{"formula": "pristine Mo(110)", "case": "N atom (bonded to 2 C and W, and to Mo of the surface) of intact adsorbed W(NtBu)2(NMe2)2, at a coverage of 0.65/nm²", "xc": "RPBE ΔSCF on r²SCAN+rVV10 geometries", "remark": "its lab check passed, but had no case like this; partly dissociated, with a bond stretched by over 18%; at best metastable, as a reacted form is lower", "N 1s core-level binding energy (CLBE, Fermi-level reference, aligned to one measured peak) [eV]": 398.19}
{"formula": "amorphous Si3N4 slab with 4.3 F/nm² and 4.3 NH/nm² on its surface", "case": "O atom (in C2H3O2; bonded to C, and to Si of the surface) of reacted acetic acid (split into C2H3O2 (on Si) and H (on N)), at a coverage of 0.86/nm²", "xc": "r²SCAN ΔSCF on r²SCAN+rVV10 geometries", "remark": "its lab check passed, but had no case like this; one small patch, and a learned potential made the glass; the surface is metastable, as it has a lower form; other products may be lower", "BE(O 1s) relative to E_vac of the surface prior to adsorption (single-line experimental calibration) [eV]": 537.59}